r²SCAN predicts that Mn2ZnGa [No. 139] has an absolute DOS spin polarization at EF of 20 %.

r2SCAN+rVV10 predicts that AgCu2PO4 [No. 1] (remark: the magnetic order is undecided) has an absolute DOS spin polarization at EF of 2 % and a magnetic energy difference ΔE = E_other − EFM (lowest-energy other order) of -9.1 meV per magnetic atom.

r2SCAN+U gives NaGaCr2O4 [No. 156] (remark: the magnetic order is undecided) an absolute DOS spin polarization at EF of 19 % and a magnetic energy difference ΔE = E_other − EFM (lowest-energy other order) of -24 meV per magnetic atom.

r²SCAN predicts that La2Fe3Sn5 [No. 2] has an absolute DOS spin polarization at EF of 18 %.

r2SCAN+rVV10 gives Ca5P3 [No. 193] an absolute DOS spin polarization at EF of 5 %.

r2SCAN+rVV10 gives Co2Sb2Se5 [Pmn21] an absolute DOS spin polarization at EF of 55 %.

r2SCAN+rVV10 gives Cu4CrSe5 [No. 166] (remark: the magnetic order is undecided) an absolute DOS spin polarization at EF of 12 % and a magnetic energy difference ΔE = E_other − EFM (lowest-energy other order) of 1 meV per magnetic atom.

r²SCAN predicts that Mn3FeB16 [No. 10] (remark: the magnetic order is undecided) has an absolute DOS spin polarization at EF of 19 %.

r2SCAN+U+rVV10 predicts that V2WO7 [No. 4] (remark: the magnetic order is undecided) has an absolute DOS spin polarization at EF of 100 %.

r²SCAN predicts that LaCoHf2N4 [Cmcm] (remark: the magnetic order is undecided) has an absolute DOS spin polarization at EF of 80 %.